Simulation summary

| Compound | Method | Remark | log10 k_des (s⁻¹) at 200 °C | log10 k_des (s⁻¹) at 300 °C | log10 k_des (s⁻¹) at 400 °C |
|---|---|---|---|---|---|
| CO on the (101) face of Al/Cu-terminated θ-CuAl2 | detailed balance with unit sticking on r²SCAN+rVV10//rev-vdW-DF2 | the same calculation in rev-vdW-DF2 missed its lab check on binding energies | 8.9 | 10.2 | 11.1 |
| HI at Al-terminated ZrAl3(110) (D0₂₃ phase) | detailed balance with unit sticking on optB88-vdW//rev-vdW-DF2 | the same calculation in rev-vdW-DF2 missed its lab check on binding energies; some starts fell apart, so it may be short-lived | 10.5 | 11.2 | 11.6 |